## scandium zinc germanide Sc$_{3}$Zn$_{2}$Ge in P$\bar{3}$m1
PET-MAD-S 1.6 (machine-learned potential) results
formation energy per atom: -0.6 eV/atom